Simulation summary

r²SCAN predicts that Li2CoRhS4 in P-3m1, no. 164 has a total magnetic moment per atom of 0.00 Bohr magnetons per atom. PBEsol gives Rh4Ge4As2S7 in Cmc2_1, no. 36 a total magnetic moment per atom of 0.00 Bohr magnetons per atom.